Computed values

When Ba6F3N2O [C2/m, no. 12] is calculated with r2SCAN, the V_zz(O) is 0.49 ×10²¹ V/m², the quadrupole asymmetry parameter for oxygen is 0.31, the magnitude of C_Q(O) is 0.304 MHz, the highest O NQR frequency is 0.090 MHz, the V_zz(N) is 0.42 ×10²¹ V/m² and the quadrupole asymmetry parameter for nitrogen is 0.00. When hedyphane (As3Ca2ClO12Pb3) is calculated with r2SCAN, the V_zz(Ca) is -2.24 ×10²¹ V/m², the quadrupole asymmetry parameter for calcium is 0.00, the magnitude of C_Q(Ca) is 2.21 MHz, the highest Ca NQR frequency is 0.474 MHz, the V_zz(Pb) is 14.8 ×10²¹ V/m² and the quadrupole asymmetry parameter for lead is 0.93. When Ca2Ga3InPt4 [P-4m2, no. 115] is calculated with r2SCAN, the V_zz(Ca) is 1.63 ×10²¹ V/m², the quadrupole asymmetry parameter for calcium is 0.04, the magnitude of C_Q(Ca) is 1.61 MHz, the highest Ca NQR frequency is 0.344 MHz, the V_zz(In) is -7.71 ×10²¹ V/m² and the quadrupole asymmetry parameter for indium is 0.00. When C4La3Ni [C2/m, no. 12] is calculated with r2SCAN, the V_zz(Ni) is -5.05 ×10²¹ V/m², the quadrupole asymmetry parameter for nickel is 0.34, the magnitude of C_Q(Ni) is 19.8 MHz and the highest Ni NQR frequency is 10.1 MHz. We ran r2SCAN on NaCuTiTeSe2 [P21/m] and found that its V_zz(Te) is -16.3 ×10²¹ V/m² and its quadrupole asymmetry parameter for tellurium is 0.01. When CrSeBr [P3m1] is calculated with r2SCAN+rVV10, the V_zz(Br) is 2.53 ×10²¹ V/m², the quadrupole asymmetry parameter for bromine is 0.00, the magnitude of C_Q(Br) is 18.9 MHz and the highest Br NQR frequency is 9.44 MHz. When CeOPZn [R-3m, no. 166] is calculated with r2SCAN, the V_zz(O) is -1.02 ×10²¹ V/m², the quadrupole asymmetry parameter for oxygen is 0.00, the magnitude of C_Q(O) is 0.631 MHz and the highest O NQR frequency is 0.189 MHz. We ran r2SCAN on Ba2Pt4Sn3Y [P-4m2, no. 115] and found that its V_zz(Ba) is 4.83 ×10²¹ V/m², its quadrupole asymmetry parameter for barium is 0.66, its magnitude of C_Q(Ba) is 27.6 MHz, its highest Ba NQR frequency is 14.8 MHz, its V_zz(Y) is 8.99 ×10²¹ V/m² and its quadrupole asymmetry parameter for yttrium is 0.00. When betaII-lithium zinc orthosilicate is calculated with r2SCAN, the V_zz(Li) is -0.061 ×10²¹ V/m², the quadrupole asymmetry parameter for lithium is 0.51, the magnitude of C_Q(Li) is 0.059 MHz, the highest Li NQR frequency is 0.031 MHz, the V_zz(Zn) is 2.31 ×10²¹ V/m² and the quadrupole asymmetry parameter for zinc is 0.99. We ran r2SCAN+rVV10 on CsTlGa2Cl8 [R-3] and found that its V_zz(Ga) is -0.46 ×10²¹ V/m², its quadrupole asymmetry parameter for gallium is 0.00, its magnitude of C_Q(Ga) is 1.92 MHz and its highest Ga NQR frequency is 0.960 MHz. We ran r2SCAN on Ba2PdZn2 [C2/m, no. 12] and found that its V_zz(Pd) is 6.70 ×10²¹ V/m², its quadrupole asymmetry parameter for palladium is 0.51, its magnitude of C_Q(Pd) is 107 MHz and its highest Pd NQR frequency is 30.6 MHz. When MgCoGa [Imma] is calculated with r2SCAN, the V_zz(Mg) is 0.68 ×10²¹ V/m², the quadrupole asymmetry parameter for magnesium is 0.34, the magnitude of C_Q(Mg) is 3.28 MHz, the highest Mg NQR frequency is 0.963 MHz, the V_zz(Co) is 1.47 ×10²¹ V/m² and the quadrupole asymmetry parameter for cobalt is 0.39.